Computed values

We ran PET-OMAD-S (machine-learned potential) on Pb2NbZrO6 (space group Fm-3m) and found that its volume is 14 Å³/atom.

We ran GGA-PBEsol on Al1 Rh4 Sb1 Zr2 (space group R-3m) and found that its volume is 16 Å³/atom.

We ran r²SCAN on Ba2 O6 Pb1 Sn1 (space group P4/mmm) (remark: doubtful) and found that its density of states within about 0.2 eV of the Fermi level is 0.023 states/eV per atom.

We ran r²SCAN on Li2 O3 Se1 (space group Cc) (remark: doubtful: it includes the strain energy of another functional's geometry) and found that its formation energy is -1.7 eV/atom. When Li2 O3 Se1 (phase not stated) is measured, the formation enthalpy is -1031.8 kJ/mol (298 K, solution calorimetry).

When ordered Hf₀.₇₅Zr₀.₂₅ (space group Pmm2) ((010)-plane biaxial strain: -1.2%) is calculated with GGA-PBEsol, the volume is 21 Å³/atom.

When O9 Pb3 Ti2 Zr1 (space group Pm) ((001)-plane biaxial strain: +1.2%) is calculated with MACE-MPA-0+D3(BJ) (machine-learned potential), the energy relative to the unstrained cell is 2.260 meV/atom and the mean in-plane stress, positive in tension is 2.221 GPa.

We ran GGA-PBE on ordered Hf₀.₅Ti₀.₅RuO₄ (space group P2/m) (+1.2% axial strain in the [100] direction) (remark: doubtful: the average over energy may be far from the value at the Fermi level itself, and can even change the other way) and found that its density of states within about 0.4 eV of the Fermi level is 0.663 states/eV per atom.

When HfO2 (space group P42/nmc) (-2% uniaxial strain along [001]) is calculated with GW (G0W0 from PBE), the theoretical band gap is 6.1 eV. In the lab, unstrained HfO2 (monoclinic, P21/c) shows a band gap of 6.0 eV (approximate).

When Zr3Cu2Zn (space group Fd-3m) is calculated with GGA-PBE, the theoretical band gap is 0.0 eV.

We ran LDA on Si5 Sn1 (space group P-3m1) and found that its lowest optical phonon at the zone centre (negative if imaginary) is 43.96 cm⁻¹.

We ran PBE+D3(BJ) on Mo1 Re1 Se8 W2 (space group Pm) and found that its mean distance from the Se site to its 3 nearest neighbours is 2.557 Å.

When ordered InTe₀.₅Se₀.₂₅S₀.₂₅ (space group P3m1) (+4.5% biaxial strain parallel to (0001), zero out-of-plane strain) is calculated with PBE+D3(BJ) (remark: doubtful: the gap is so narrow that the bands may be crossed or inverted), the theoretical smallest direct gap is 0.148 eV.

When zinc metasilicate (space group C2/m) (+2% axial strain in the [010] direction) is calculated with GGA-PBE, the lowest optical phonon at the zone centre (negative if imaginary) is 90.39 cm⁻¹.

When La2 Li1 Rh2 (space group P4/mbm) is calculated with RPBE, the density of states within about 0.2 eV of the Fermi level is 0.747 states/eV per atom, the shear modulus (Hill average) is 15.74 GPa, the Young's modulus (Hill average) is 43.49 GPa, the elastic constant C11 is 68.41 GPa, the elastic constant C12 is 53.63 GPa and the elastic constant C13 is 53.40 GPa.

When NbO (space group Pm-3m) (-2% biaxial strain in the (001) plane) is calculated with LDA, the density of states within about 0.2 eV of the Fermi level is 0.377 states/eV per atom.

When F2 Nb1 Se1 (space group P4/mmm) is calculated with GGA-PBE, the bulk modulus is 91 GPa.

We ran PET-MAD-S 1.6 (machine-learned potential) on Bi1 F6 Zn1 (space group R-3) (-1.2% axial strain in the [0001] direction) (remark: doubtful: it relaxed to a cell whose proportions differ from the given one's by over 8%) and found that its energy relative to the unstrained cell is 0.257 meV/atom and its uniaxial stress, positive in tension is -0.481 GPa.

When Al2 Ga3 N6 Sc1 (space group P31m) ((0001)-plane biaxial strain: +1%) is calculated with HSE, the theoretical band gap is 3.9 eV.

We ran GGA-PBEsol on NaCl-type indium phosphide (remark: doubtful) and found that its mean Fermi velocity is 7.314 10⁵ m/s.

We ran PBE+D4 on Cu7 O4 Tl1 (space group C2/m) and found that its hole mass (harmonic mean over directions) is 0.403 m_e.

We ran optB88-vdW on Hf1 Pt3 S1 Se7 (space group Pm) (remark: doubtful: it includes the strain energy of another functional's geometry) and found that its formation energy is -0.6 eV/atom.

When ordered AgTa₀.₅Nb₀.₅O₃ (space group R-3) is calculated with GGA-PBEsol, the density is 8.179 g/cm³, the mean distance to the nearest neighbour is 2.060 Å, the lattice constant a is 5.464 Å, the lattice constant c is 13.79 Å and the mean distance from the Ag site to its 3 nearest neighbours is 2.356 Å.

When Al1 Ga2 O6 Sc1 (space group R3) ((0001)-plane biaxial strain: -1.5%) is calculated with GGA-PBE (remark: doubtful), the energy relative to the unstrained cell is 6.599 meV/atom.

When Mo1 Nb1 S1 Se3 (space group P3m1) is calculated with rev-vdW-DF2, the formation energy is -0.9 eV/atom.